{"compound": "La2Zr2O7 pyrochlore", "method": "r2SCAN", "shear modulus of elasticity [GPa]": 89, "Young's modulus [GPa]": 228, "measured": "shear modulus = 94.2 GPa (pyrochlore, ceramic, 298 K, fully dense value, ultrasonic pulse-echo), Young's modulus = 238.8 GPa (pyrochlore, ceramic, 298 K, fully dense value, ultrasonic pulse-echo)"}
{"compound": "ordered MgSiAs1.5P0.5", "space_group": "No. 5", "method": "G0W0 with spin-orbit coupling", "theoretical Eg [eV]": 2.11}